AlClI2 (#1) by vdW-DF3-opt1 -> atomic volume 31 Å3/atom
Li2BaGeSe2S2 (Fmm2) by GGA-PBEsol -> B0 39 GPa
Hf2ZrSe4Te2 (P3m1) by rev-vdW-DF2 -> atomic volume 27 Å3/atom
C4Sn3Ti (#156) by r²SCAN -> effective mass of electrons 0.67 mₑ